Co3Tm2Si5 (Ibam) by DFT-PBE => cell volume per atom 14.6 A^3/atom
Sn3PbO8 (Cmmm) by r2SCAN+rVV10 => cell volume per atom 12.5 A^3/atom
CoPd2PtSi4 (Pm) by SevenNet-l3i5 (machine-learned potential) => cell volume per atom 14.3 A^3/atom
Hf4CN3 (Cmmm), +3% isotropic strain within the (100) plane by DFT (r2SCAN) => cell volume per atom 12.2 A^3/atom